InAlP2 (P-4m2), Na on Al's site, with the pure elements as reservoirs / r2SCAN with HSE06 band edges (remark: not checked against measurements) / energy of defect formation with the Fermi level at the gap centre 2.42 eV / most stable charge state with the Fermi level at midgap -2 e
diamond (carbon), substitutional manganese dopant, spin state with total moment 2 μB for defect charge +1 and 1 μB for defect charge 0 / DFT-HSE06 (remark: such values missed their lab check) / photoluminescence linewidth at 0 K for recombination of a conduction-band electron with the defect in charge state +1 0.19 eV / PL FWHM (0 K, hole capture, initial charge 0) 0.18 eV
bixbyite indium(III) oxide (No. 206), substitutional iridium impurity at the indium site, 6-fold O-coordinated In site, mean distance 2.18 Å, total magnetic moment 2 μB for q = +2 and 1 μB for q = +1 / HISS (remark: such values missed their lab check) / photoluminescence linewidth at 0 K for recombination of a conduction-band electron with the defect in charge state +2 0.51 eV
gallium zinc oxide (amorphous, 1 Ga per 5 Zn), O atom (bonded to 2 Ga and 1 Zn; 2.56 Å from the defect) at an O vacancy (charge 0; the missing O was bonded to 1 Ga and 3 Zn; nearest metals Ga at 1.6 Å, Zn at 1.7 Å, Zn at 2.6 Å, Zn at 2.8 Å and Ga at 3.2 Å) / HSE06 on r2SCAN geometries (remark: such values missed their lab check; a learned potential made the glass) / oxygen-17 quadrupolar coupling C_Q 4.64 MHz
wurtzite-type ZnO with sodium substituted on 25% and indium on 25% of the cation sites, single-domain, fully relaxed Zn$_{24}$Na$_{12}$In$_{12}$O$_{48}$ supercell, one special quasi-random structure / r2SCAN+rVV10 (remark: this method missed its lab check; functionals disagree widely) / clamped-film piezoelectric coefficient d33,f along c 28.22 pm/V
free-standing (100) slab of polar orthorhombic (Pca21) Hf$_{0.5}$Zr$_{0.5}$O$_{2}$ with 6 cation layers, polar axis c, Hf and Zr in alternate planes, 1×2 cell, bare, doped with 1 N for O and 1 F for O per 51 Å² cell, dopants in the second cation layer at the face with the lower vacuum level before doping / PBEsol on r2SCAN+rVV10 geometries (remark: the same calculation in r2SCAN+rVV10 missed its lab check; the doped film is only metastable; the doped film is only metastable with the dopants in the middle) / segregation energy (mid-slab reference, negative values favourable) -0.095 eV per N
surface-bound SiBr$_{2}$CH$_{3}$ on (10$\bar{1}$1)-oriented hexagonal MoSi$_{2}$ with silicon termination / optB88-vdW//rev-vdW-DF2 (remark: the same calculation in rev-vdW-DF2 missed its lab check; some starts fell apart, so it may be short-lived) / formation energy ΔE$_{f}$ with respect to gaseous CH$_{4}$, SiH$_{4}$, HBr and H$_{2}$ -2.32 eV
gas-phase silylation Rh(acac)(COD) + SiH$_{2}$Cl$_{2}$ → Rh(SiHCl$_{2}$)(COD) + Hacac, Hacac: acetylacetone (enol), acac: acetylacetonate, cod: 1,5-cyclooctadiene / PW6B95-D3(BJ)//ωB97X-D3(BJ) (remark: not checked against measurements) / enthalpy change at 298 K from the separated reactants to the singlet activated complex of step 2 of 2 69.5 kJ/mol
Ir in place of one Al atom in the top plane of the Al-terminated Al3Ti(110) surface / rev-vdW-DF2 (remark: this method missed its lab check on pure metals) / formation energy of substitutional Ir on the Al site (referenced to the elemental solids) -0.06 eV / E$_{seg}$ (vs. equivalent site 5.4 Å deep, negative when this site is preferred) 0.37 eV
tungsten carbide (WC) (No. 187), osmium diffusing by the vacancy mechanism, C-site substitutional–vacancy pair, vacancy also on the C site / DFT-r2SCAN (remark: not checked against measurements; the host rearranges differently round the pair and the lone vacancy) / binding energy of the solute–vacancy pair (positive values mean binding) 1.46 eV
In-Ga-Zn oxide (amorphous, 1:2:1 metal atomic ratio), Ga atom (bonded to 5 O; 3.97 Å from the defect) at an O vacancy (charge 0; the missing O was bonded to 1 In and 2 Ga; nearest metals Ga at 1.5 Å, Ga at 1.6 Å, In at 2.3 Å, Zn at 2.9 Å and Zn at 2.9 Å) / DFT-r2SCAN (remark: such values missed their lab check; a learned potential made the glass) / ⁷¹Ga QCC (C_Q) 10.6 MHz / EFG tensor asymmetry 0.41
hexagonal boron nitride, substitutional aluminum impurity at the boron site paired with antisite boron on the nitrogen sublattice, at the measured lattice, charge -1, spin 1/2, about Cs symmetry, nucleus: Al with 3 N at 1.77 to 2.05 Å and 1 B at 1.91 Å, part of the defect, 1.91 Å from the atom with the most spin / DFT-HSE06 (remark: the isotropic part lacks core polarization) / ²⁷Al isotropic hyperfine coupling constant 273 MHz / axial part b of the aluminum-27 hyperfine interaction (A∥ = A$_{iso}$ + 2b) 23.6 MHz